Simulation summary

Compound & Symmetry & System & Theory & Average volume per atom [Å3/atom] \\
\hline
Co$_3$Ni$_3$Cd$_2$C$_2$ & P4mm & - & PBE & 11.3 \\
L12 Cu3Ag & Pm-3m & - & EAM (force field) & 13.3 \\
Si$_8$CGe$_7$ & C2 & - & r2SCAN & 19.5 \\
MoNbSe$_4$ & P-6m2 & -0.8% biaxial strain in the (0001) plane & GFN1-xTB (tight binding) & 18.5 \\